Calculated properties

We ran DFT (PBEsol) on the band of the umbrella of CH3 bonded to N (4 modes per cell) at the reacting site after the step O-H* + HfCp(NMe2)3 → O-Hf(C5H5)(NMe2)2* + HNMe2 on α-cristobalite SiO2(101) with 4.9 single silanols per nm² (1.6 nm² cell) (remark: not checked against measurements; the product may have lower forms) and found that its infrared intensity (per cell, field normal to the surface) is 10 km/mol.
We ran ωB97M-V/SMD//B3LYP-D4 on the aqueous HO₂⁻ etch step that breaks the Hf-O bond of the HfO₂ model cluster Hf(OH)₃-OHf(OH)₃ but not the etchant's O-O bond (3 additional explicit water molecules, 1 M etchant, pathway in which the metal first binds the incoming group) (remark: this method missed its lab check; includes the metal's uptake of water; the metal may hold too few waters; forms with a further bridge, which can be much lower, were left out) and found that its electronic energy of the product complex relative to the separated reactants is -168.6 kJ/mol.
We ran transition-state theory on rev-vdW-DF2//r2SCAN+rVV10 on the reaction [C6H6N]* + Hf(MeCp)2Me2 → Me* + [C6H6N]Hf(MeCp)2Me (Hf(MeCp)2Me2 = dimethylbis(methylcyclopentadienyl)hafnium) at a full inhibitor layer of aniline (bound by aniline + OH* → C6H6N* + H2O; 4.2 per nm²) on amorphous HfO2 with 6.7 OH per nm² (1.19 nm² cell, gas at 10 Pa) (remark: not checked against measurements; a higher saddle may lie on the way; from a constrained structure, not a true saddle; one patch of a glass that a learned potential made; with estimated vibrations) and found that its log10 of the reverse rate constant in s⁻¹ (250 °C) is -10.2 and its log10 of the reaction probability per collision (250 °C) is -24.6.
When L21 Cu₂TiIn is calculated with PBEsol + Boltzmann transport with electron-phonon scattering (remark: the same calculation in r2SCAN missed its lab check), the phonon-limited resistivity at 295 K is 18.7 μΩ cm and the electron mean free path at 295 K, as ρλ over the phonon-limited resistivity is 6.53 nm.
When MoO2Br2 adsorbed on a full inhibitor layer of acetic acid (bound by AcOH + OH* → C2H3O2* + H2O; 5.4 per nm²) on a-Al₂O₃ (7.2 OH/nm²) (A = 1.11 nm², P = 10 Pa) is calculated with transition-state theory on rev-vdW-DF2//r2SCAN+rVV10 (remark: not checked against measurements; one patch of a glass that a learned potential made; the reference layer relaxed to a lower form; the slab has a lower form; with estimated vibrations), the log10 of the equilibrium fractional coverage by the intact molecule, ignoring reactions (400 °C) is -8.2.
We ran ωB97M-V//ωB97X-D3(BJ) on the gas-phase ion-pair formation e⁻ + CO(OH)2 → HOCO2⁻ + H⁺ + e⁻ (parent molecule: carbonic acid) (remark: not checked against measurements) and found that its thermochemical threshold energy at 0 K is 14.49 eV.
When the band of the symmetric N-H stretch of NH2 bonded to Ge (one mode per cell) at the reacting site after the step NH3(g) → NH2* + H* (at the two atoms of one dimer (bare Ge and bare Ge)) on otherwise H-covered Si(001)-2×1 (2.4 nm² cell) is calculated with DFT (PBEsol) (remark: not checked against measurements; the product may have lower forms; rough, from few k-points), the infrared intensity (per cell, summed over both in-plane directions) is 0.9 km/mol.
When the formation of the SF₃Br⁺/F⁻ ion pair in electron collisions with free SF₄Br molecules is calculated with CCSD(T)//ωB97X-D3(BJ) (remark: not checked against measurements; a species has a lower, rearranged form; the neutral has a lower form), the thermochemical threshold energy at 0 K is 7.73 eV.
When the reaction HCOOH* → HCOO* + H* on Rh(111) precovered with 1.9 (Cp) per nm² (1.57 nm² cell) is calculated with r2SCAN+rVV10//rev-vdW-DF2 (remark: the same calculation in rev-vdW-DF2 missed its lab check on clean surfaces' barriers; an adsorbed state may be short-lived; the slab's lower magnetic state isn't used), the activation barrier from the adsorbed reactant is 0.20 eV.
We ran RPBE//r2SCAN+rVV10 on the reaction N(g) → N(surface) on N-covered Al(110) at a coverage of 8.9 N atoms/nm², starting from the clean surface (0.90 nm² supercell) (remark: r2SCAN+rVV10 missed its lab check; a rebuilt layer, which a real surface needn't reach) and found that its mean reaction energy (from zero up to this coverage) is -6.43 eV.
We ran RPBE//r2SCAN+rVV10 on the reaction O-H* + MoCl5 → O-MoCl4* + HCl on O-terminated TiN(111) with 1 ML O on the sites of the next N layer and H on 1/3 of the O atoms (surface cell area 0.93 nm²) (remark: r2SCAN+rVV10 missed its lab check on barriers; includes a rearrangement of the surface; the saddle may be that of another motion) and found that its activation barrier (from the adsorbed state) is 0.92 eV.
We ran CCSD(T)//ωB97X-D3(BJ) on the dissociative attachment process e + CaH₂ → H⁻ + CaH in the gas phase (remark: not checked against measurements) and found that its thermochemical threshold energy at 0 K is 1.88 eV.